DFT results

zincite (ZnO), N-Cu pair (NO–CuZn), q = +2, S = 1, approx. Cs point group by hybrid DFT (HSE06) -> combined contribution of all copper atoms to the net spin magnetisation 0.55 electrons, combined contribution of all nitrogen atoms to the net spin magnetisation 1.00 electrons, combined contribution of all oxygen atoms to the net spin magnetisation 0.40 electrons, combined contribution of all zinc atoms to the net spin magnetisation 0.05 electrons
gaseous BEt2Cl, name: chlorodiethylborane by B2GP-PLYP-D3(BJ)//ωB97X-D3(BJ) (remark: not checked against measurements; the ion is at best metastable) -> AEA -0.38 eV, anion VDE 0.49 eV
aqueous-phase transformation of the distorted octahedral complex [NbOF<sub>2</sub>(OH)(H<sub>2</sub>O)<sub>2</sub>] into the trigonal bipyramidal complex [NbOF<sub>2</sub>(OH)(H<sub>2</sub>O)] (both singlets), H₂O(l) used to balance the equation by ωB97M-V/SMD//B3LYP-D4 with no outer waters (remark: not checked against measurements) -> standard Gibbs free energy change at 25 °C 16.8 kJ/mol
an adlayer of NH on Al-terminated θ-CuAl2(001), 1.46 nm² cell by optB88-vdW//rev-vdW-DF2 (remark: not checked against measurements; the surface itself rearranges; lies above a mixture of thinner and denser layers in rev-vdW-DF2) -> mean formation energy per adsorbate at 6.8 per nm², against NH<sub>3</sub>(g) and H<sub>2</sub>(g) -1.44 eV
low-density amorphous structure of InGaZnO<sub>4</sub> at 5.24 grams per cubic centimetre, O atom (bonded to 2 In and 1 Zn; 3.38 Å from the defect) at an O vacancy holding one H (charge +1; as H on metal; the missing O was bonded to 2 Ga and 1 Zn; nearest metals Ga at 1.8 Å, Ga at 1.9 Å, Zn at 2.6 Å, Zn at 3.0 Å and Zn at 3.2 Å) by LAK on r2SCAN geometries (remark: such values missed their lab check; a learned potential made the glass) -> ¹⁷O quadrupolar coupling constant C_Q -3.11 MHz
decomposition SiH<sub>2</sub>I<sub>2</sub>* → SiHI<sub>2</sub>* + H* over Si-terminated PtSi(011), indexed with b < a < c by rev-vdW-DF2 (remark: the barrier may be too low, as DFT didn't follow the whole path) -> Si–H distance in the transition state, breaking bond 1.76 Å, imaginary frequency of the transition state (magnitude, rigid slab) 201 1/cm, net Bader charge on the adsorbate in the activated complex -0.01 e, zero-point energy correction to the forward activation energy -0.11 eV
3C-SiC [F-43m], Rh-on-C substitution (RhC), defect charge +1, conc. 1E20 cm-3, temp. 300 K, relaxation-time approx., w/o free-carrier scattering by r2SCAN + T-matrix and Boltzmann transport (remark: this method missed its lab check on dopants that give free carriers; the defect's scattering is probably a little low; may not be converged in the phonon mesh) -> ν at 50% cumulative κ<sub>L</sub> 4.5 THz, phonon MFP at 50% thermal conductivity accumulation 250 nm
SiH<sub>2</sub>Cl<sub>2</sub>(ads) on Si-terminated WSi<sub>2</sub>(112), tetragonal phase by RPBE//rev-vdW-DF2 (remark: the same calculation in rev-vdW-DF2 missed its lab check) -> binding energy to the surface (negative if bound) 0.18 eV, ΔE<sub>f</sub> (vs. HCl(g), SiH<sub>4</sub>(g), H<sub>2</sub>(g)) -1.25 eV
SnO(001) with an amorphous Al<sub>2</sub>O<sub>3</sub> overlayer, Al atom (bonded to 4 O at 1.71 to 1.93 Å; 2.0 Å into the amorphous Al2O3 from the interface) in a stack by HSE06 ΔSCF on HSE06+D3(BJ) geometries (remark: atoms' shifts narrowly missed their lab check; one small model of the interface; the frozen core made Al's shifts 12% off in test molecules) -> Al 2p binding energy shift relative to the average inside the amorphous Al<sub>2</sub>O<sub>3</sub> -0.71 eV
diamond cubic Si, Cd at an interstitial site (Cd<sub>i</sub>), total magnetic moment 0 μB for q = +2 and 1 μB for q = +1 by DD-r2SCAN (remark: one charge is never the lowest (negative U)) -> ΔQ in the one-dimensional configuration coordinate diagram (+2/+1) 0.29 amu^½ Å, largest shift in atomic position between the relaxed +2 and +1 charge states 0.01 Å
the aqueous cleavage of the Si-O bond of Si(OH)3-OTi(OH)3 (a cluster model of a silicate of Ti) by HF2⁻, 3 further explicit waters, etchant at 1 mol/L, associative path by ωB97M-V/C-PCM//B3LYP-D4 (remark: this method missed its lab check; the change with temperature is unreliable; the metal has fewer neighbors than in many solids, so may react far more easily than its film; the metal may hold too few waters; forms with a further bridge, which can be much lower, were left out) -> decadic logarithm of the Eyring–Polanyi rate per bond in s⁻¹ at 80 °C with etchant at 1 mol dm⁻³ 4.6
gas-phase ligand exchange Pt(MeCp)(CH3)3 + Al(CH3)3 → Pt(CH3)4 + Al(MeCp)(CH3)2 by ωB97M-V//ωB97X-D3(BJ) (remark: not checked against measurements) -> enthalpy of reaction at 298 K 132.3 kJ/mol, reaction free energy ΔG at 100 °C and 1 bar 129.8 kJ/mol, reaction free energy ΔG at 200 °C and 1 bar 128.5 kJ/mol, reaction free energy ΔG at 300 °C and 1 bar 127.1 kJ/mol, reaction free energy ΔG at 400 °C and 1 bar 125.5 kJ/mol
a-Ga-Zn-O (cation ratio Ga:Zn = 1:2), O atom (bonded to 2 Ga and 1 Zn; 2.92 Å from the defect) at an O vacancy holding two H (charge 0; as two H on metals; the missing O was bonded to 2 Ga and 1 Zn; nearest metals Ga at 1.8 Å, Zn at 2.0 Å, Zn at 2.5 Å, Zn at 2.6 Å and Zn at 3.5 Å) by DFT (r2SCAN) (remark: such values missed their lab check; a learned potential made the glass; includes a lasting rearrangement of the glass) -> ¹⁷O quadrupolar coupling constant C_Q 5.26 MHz, quadrupolar asymmetry 0.44
Al,Ga-codoped polar orthorhombic (Pca2_1) Hf<sub>0.5</sub>Zr<sub>0.5</sub>O<sub>2</sub> with Al on 6.25% and Ga on 6.25% of the cation sites and compensating vacancies on 3.12% of the O sites, fully relaxed, one Hf<sub>14</sub>Zr<sub>14</sub>Al<sub>2</sub>Ga<sub>2</sub>O<sub>62</sub> special quasirandom structure (SQS), single-domain, x_1 along the long axis and x_3 along P, with P referenced to fluorite by hybrid DFT (HSE06) (remark: not checked against measurements; the polar phase is strongly distorted) -> piezoelectric strain coefficient d<sub>33</sub> -2.4 pm/V, piezoelectric strain coefficient d<sub>31</sub> -4.5 pm/V, piezoelectric strain coefficient d<sub>32</sub> -1.8 pm/V, piezoelectric strain coefficient d<sub>15</sub> -4.8 pm/V, piezoelectric strain coefficient d<sub>24</sub> 8.6 pm/V, d33,f (clamped film, along c) -3.89 pm/V
gaseous CoCl2(SMe2), name: dichloro(dimethyl sulfide)cobalt by ωB97M-V//ωB97X-D3(BJ) -> Co 3d character of the added electron's orbital in the geometry-optimised anion 86 %, Co 4s character of the added electron's orbital in the geometry-optimised anion 7 %, Cl 3p character of the added electron's orbital in the geometry-optimised anion 4 %, r.m.s. radius of the attached electron's orbital in the geometry-optimised anion 1.1 Å
HfO<sub>2</sub>(001) (monoclinic, aminated, 3.8 bridging NH<sub>2</sub> + 3.8 bridging OH per nm²), surface Hf atom (bonded to 5 O and N, and to O of the adsorbate; 1.2 Å below the adsorbate-free surface's top heavy atom) beside the adsorbed product of the step N-H* + MoO2Cl2 → N-MoO2Cl* + HCl, adsorption density 0.95 nm⁻² by HSE06 ΔSCF on r2SCAN+rVV10 geometries (remark: its lab check passed, but had no case like this; the surface is metastable, as it has a lower form; its calibration, in a metal, may not carry over; the product may have lower forms; less sure for a transition metal in a compound) -> Hf 4f7/2 core ionization energy (relative to the vacuum level of the surface with no adsorbate, calibrated using one experimental peak) 20.47 eV
non-crystalline In–Ga–Zn oxide with [In]:[Ga]:[Zn] = 2:2:1, O atom (neighbours Ga at 1.88 Å (which has 4 O), In at 2.09 Å (5 O), In at 2.18 Å (6 O)), quenched, defect-free, sample ID 1, 1 eV broadening applied, energy calibrant: measured ZnO peak by r2SCAN with half a core hole (remark: such values missed their lab check; a learned potential made the glass) -> photon energy at which the O K-edge absorption cross section first reaches 0.25 Mb 531.75 eV, O K-edge XAS centroid (528–548 eV) 538.48 eV, X-ray absorption peak energy E<sub>p</sub> (O K edge, 1st of 2 peaks) 533.6 eV, position of the 2nd of 2 oxygen K-edge absorption peaks 536.7 eV
NBN/Mo(110) by r2SCAN+rVV10//rev-vdW-DF2 (remark: the same calculation in rev-vdW-DF2 missed its lab check) -> ΔE<sub>f</sub> (vs. NH<sub>3</sub>(g), BH<sub>3</sub>(g), H<sub>2</sub>(g)) -3.12 eV
a-Si<sub>3</sub>N<sub>4</sub> surface bearing 4.3 NH<sub>2</sub> groups and 4.3 NH groups per nm², reaction [C5H7O2]* + WF6 → F* + [C5H7O2]WF5 at a full inhibitor layer of acetylacetone (enol) (bound by Hacac + NH2* → C5H7O2* + NH3; 3.4 per nm²), less one molecule per cell,, cell footprint 1.16 nm² by rev-vdW-DF2//r2SCAN+rVV10 (remark: not checked against measurements; its edge-sharing tetrahedra may be unusually reactive; one patch of a glass that a learned potential made; the slab has a lower form) -> ΔE<sub>r</sub> for forming the adsorbed products from the non-interacting reactants 0.05 eV, reaction energy to the fully separated products, referenced to the separated reactants -0.15 eV
HfZrO4 [Pc], interstitial O, polar orthorhombic phase, Hf and Zr in alternate (001) planes, charge -2 by DFT (r2SCAN) (remark: such values missed their lab check, which had only other elements; the frozen core may make Hf's shifts 10 to 20% too large) -> initial-state Hf 4f core-level shift ΔE<sub>B</sub> with respect to the perfect crystal for the atom at 2.1 Å from the defect centre -0.48 eV, initial-state Hf 4f core-level shift ΔE<sub>B</sub> with respect to the perfect crystal for the atom at 3.1 Å from the defect centre -0.18 eV
CoSi<sub>2</sub>(111) (bare, Si-Co-Si termination), Zr atom (bonded to 4 N, and to 3 Co of the surface) of intact adsorbed Zr(NEtMe)4, adsorption density 0.91 nm⁻² by r2SCAN ΔSCF on r2SCAN+rVV10 geometries (remark: its lab check passed, but had no case like this; its calibration, in a metal, may not carry over; less sure for a transition metal in a compound) -> binding energy E<sub>b</sub> of the zirconium 3d5/2 level with respect to the Fermi energy after calibration to one experimental line 180.50 eV
gas-phase ion-pair formation e⁻ + SiMe2I → SiMe2⁺ + I⁻ + e⁻ by B2GP-PLYP-D3(BJ)//ωB97X-D3(BJ) (remark: not checked against measurements) -> minimum energy thermochemically required for the reaction at 0 K 7.14 eV
Al2Ca [Fd-3m], Ca vacancy by LAK + defect scattering theory (remark: not checked against measurements) -> Δρ<sub>0</sub>/c in the dilute limit 5.07 μΩ cm per at.%
reaction Ti(CH<sub>3</sub>)Cl<sub>3</sub>(g) + Si<sub>2</sub>H<sub>6</sub>(g) → Ti(SiH<sub>3</sub>)(CH<sub>3</sub>)Cl<sub>2</sub>(g) + SiH<sub>3</sub>Cl(g) by CCSD(T)//ωB97X-D3(BJ) (remark: not checked against measurements; its basis overbinds saddles with such heavy atoms, so the barrier is probably too low) -> enthalpy of the singlet transition state relative to the separated reactants at 298 K 176.5 kJ/mol
surface reaction SiH<sub>3</sub>Cl_ads → SiH<sub>3</sub>_ads + Cl_ads on single-crystal W(110) by optB88-vdW//rev-vdW-DF2 (remark: not checked against measurements) -> reaction energy with each species adsorbed separately -0.81 eV
oxygen vacancy with incorporated nitrogen near the interface between amorphous HfO<sub>2</sub> and the amorphous InGa<sub>3</sub>Zn<sub>2</sub>O<sub>8</sub> beneath it, depth in a-HfO<sub>2</sub> = 2.0 Å, relative to interface 1 by DFT (r2SCAN) (remark: one site in one model; a metastable level in HSE06; the same calculation in HSE06 missed its lab check) -> trap energy E<sub>T</sub> − E<sub>V</sub> for the 0/-1 transition, with respect to the a-InGa<sub>3</sub>Zn<sub>2</sub>O<sub>8</sub> valence band 1.35 eV
O_i in a-In-Ga-Zn-O (In:Ga:Zn = 1:4:1), at the position where it settles into a peroxide moiety at charge 0, one O bridging Ga atoms at 1.95 and 2.09 Å, the other bridging Ga atoms at 1.92 and 1.96 Å by HSE06 (relaxed in HSE06) (remark: a learned potential made the glass; not checked against measurements, and a related check on crystals missed; one site in one model) -> effective two-electron correlation energy (U_eff) -0.34 eV
pristine TiN(100) against an amorphous SiO<sub>2</sub> surface carrying 4.1 OH groups per nm², initial uptake of dicarbonyl(methylcyclopentadienyl)(nitrosyl)molybdenum with no inhibitor, 10 Pa precursor partial pressure by transition-state theory on optB88-vdW//r2SCAN+rVV10 (no better than guessing on published processes) (remark: r2SCAN+rVV10 missed its lab check on sticking probabilities; first steps on ideal surfaces, not a film's selectivity; one patch of a glass that a learned potential made; the slab has a lower form; this approach missed its lab check on selectivity; uptake on TiN(100) may be too high) -> log₁₀ of the uptake-rate ratio of TiN(100) to SiO<sub>2</sub> at 250 °C 9.9, log₁₀ of the uptake-rate ratio of TiN(100) to SiO<sub>2</sub> at 350 °C 9.1
bare Cu(111), reaction SiH2I2 → SiH2I* + I* at a full inhibitor layer of aniline (bound by aniline → C6H6N* + ½ H2; 5.4 per nm²), 1.48 nm² cell, gas at 10 Pa by transition-state theory on rev-vdW-DF2//r2SCAN+rVV10 (remark: not checked against measurements; from a constrained structure, not a true saddle; with estimated vibrations) -> Arrhenius activation energy for reaction from the adsorbed state (400 °C) 3.37 eV, log10[k(400 °C)/s⁻¹] for the adsorbed precursor state reacting -11.0, log10 of the reactive sticking coefficient at 400 °C -26.7
gaseous GeMeBr, name: bromo(methyl)germanium by binary-encounter-Bethe (BEB) theory on Hartree-Fock orbitals with an ωB97M-V threshold (remark: not checked against measurements) -> electron-impact total ionization cross section (TICS) at 10 eV 0.233 Å², electron-impact total ionization cross section (TICS) at 12 eV 0.925 Å², electron-impact total ionization cross section (TICS) at 15 eV 2.61 Å², electron-impact total ionization cross section (TICS) at 20 eV 5.29 Å², electron-impact total ionization cross section (TICS) at 30 eV 8.56 Å², electron-impact total ionization cross section (TICS) at 50 eV 10.7 Å²
cubic zinc-blende AlN with 4.17% of the cations substituted by Mg and 4.17% by Si, unstressed, disorder represented by a single Al<sub>44</sub>Mg<sub>2</sub>Si<sub>2</sub>N<sub>48</sub> quasirandom cell by DFT-PBEsol (remark: not checked against measurements) -> unit-cell dimension a 4.380 Å
reaction Ru(PhEt)(chd)* + O* → Ru(PhEt)* + cyclo[CH(O)CH2CH2CHCHCH]* on Ru(0001), PhEt: ethylbenzene, chd: 1,3-cyclohexadiene by RPBE//rev-vdW-DF2 (remark: this method puts whole depositions too far uphill) -> reaction energy with each species adsorbed separately -1.17 eV